Computed values

transition-state theory on r2SCAN+rVV10 run on amorphous HfO2 with 6.7 OH per nm², reaction O-H* + HfCl4 → O-HfCl3* + HCl at a full inhibitor layer of butyl(dimethylamino)dimethylsilane (bound by SiMe2(nBu)(NMe2) + H* → SiC6H15* + C2H7N; 2.5 per nm²), less one molecule per cell,, 1.19 nm² cell, gas at 10 Pa (remark: not checked against measurements; one patch of a glass that a learned potential made; with estimated vibrations) finished: log10(net TOF / s⁻¹) at 150 °C, without competing reactions = 0.0, log10(net TOF / s⁻¹) at 250 °C, without competing reactions = 2.5, log10(net TOF / s⁻¹) at 350 °C, without competing reactions = 3.6